PET-MAD-S 1.6 (machine-learned potential) gives orthorhombic In2AlBSb4 (#38) (remark: without LO-TO splitting) a highest Γ-point phonon frequency of 467 cm⁻¹.
hybrid DFT (HSE06) predicts that tetragonal MgNi2Al (#123) (remark: without LO-TO splitting) has a highest Γ-point phonon frequency of 319 cm⁻¹.
PET-OMat-S (machine-learned potential) predicts that monoclinic MnCoPd2 (#12) (remark: without LO-TO splitting) has a highest Γ-point phonon frequency of 229 cm⁻¹.
SevenNet-0 (machine-learned potential) predicts that orthorhombic RbNaBi2Ti4O12 (#38) (remark: without LO-TO splitting) has a highest Γ-point phonon frequency of 835 cm⁻¹.
MACE-MPA-0 (machine-learned potential) predicts that tetragonal VRh2Ga (#139) (remark: without LO-TO splitting) has a highest Γ-point phonon frequency of 190 cm⁻¹.
PET-MAD-S 1.6 (machine-learned potential) gives tetragonal CsMg4N2As (#123) (remark: without LO-TO splitting) a highest Γ-point phonon frequency of 475 cm⁻¹.
MACE-MPA-0 (machine-learned potential) gives rhombohedral NaLiPb2Cl6 (#146) (remark: without LO-TO splitting) a highest Γ-point phonon frequency of 219 cm⁻¹.
PET-OMat-S (machine-learned potential) predicts that cubic Y3AlN (#221) (remark: without LO-TO splitting) has a highest Γ-point phonon frequency of 418 cm⁻¹.
PBEsol+D3 predicts that tetragonal LiO2I (#138) (remark: without LO-TO splitting) has a highest Γ-point phonon frequency of 604 cm⁻¹.
rVV10 predicts that monoclinic C8H4As2 (#14) (2 GPa) (remark: without LO-TO splitting) has a highest Γ-point phonon frequency of 3107 cm⁻¹.
DFT-LDA predicts that orthorhombic HfMnCoPt (#47) (remark: without LO-TO splitting) has a highest Γ-point phonon frequency of 262 cm⁻¹.
SevenNet-0 (machine-learned potential) predicts that rhombohedral Ta3W4 (#160) (remark: without LO-TO splitting) has a highest Γ-point phonon frequency of 161 cm⁻¹.
PBEsol+D3 gives urea phase IV (CH4N2O) (remark: without LO-TO splitting) a highest Γ-point phonon frequency of 3383 cm⁻¹.
MACE-MPA-0 (machine-learned potential) predicts that orthorhombic LaZr2Si (#63) (remark: without LO-TO splitting) has a highest Γ-point phonon frequency of 221 cm⁻¹.
PET-OMat-S (machine-learned potential) gives VTaNbN3 (P3m1) (remark: without LO-TO splitting) a highest Γ-point phonon frequency of 550 cm⁻¹.
hybrid DFT (HSE06) gives Zn2InP2 (I4/mmm) (remark: without LO-TO splitting) a highest Γ-point phonon frequency of 281 cm⁻¹.
PET-OMAD-S+D3(BJ) (machine-learned potential) predicts that triclinic C10H12N2O8S2 (#2) (0.5 GPa) (remark: without LO-TO splitting) has a highest Γ-point phonon frequency of 3162 cm⁻¹.
DFT (PBEsol) predicts that Y3Ga5O12 (Ia-3d) (remark: without LO-TO splitting) has a highest Γ-point phonon frequency of 727 cm⁻¹.
DFT (r2SCAN) gives rhombohedral Cs2InBiI6 (#146) (remark: doubtful; without LO-TO splitting) a highest Γ-point phonon frequency of 111 cm⁻¹.
MACE-MPA-0 (machine-learned potential) predicts that monoclinic Sr2IrGa2 (#12) (remark: without LO-TO splitting) has a highest Γ-point phonon frequency of 183 cm⁻¹.
DFT (PBEsol) predicts that orthorhombic Cu4CdHgBr8 (#38) (remark: without LO-TO splitting) has a highest Γ-point phonon frequency of 178 cm⁻¹.
PET-OMat-S (machine-learned potential) predicts that tetragonal Re4Fe2PtCo3 (#99) (remark: without LO-TO splitting) has a highest Γ-point phonon frequency of 236 cm⁻¹.
SevenNet-0 (machine-learned potential) predicts that monoclinic AlNi7 (#10) (remark: without LO-TO splitting) has a highest Γ-point phonon frequency of 373 cm⁻¹.
DFT (r2SCAN) gives YRh2GaSi (P4/nmm) (remark: without LO-TO splitting) a highest Γ-point phonon frequency of 428 cm⁻¹.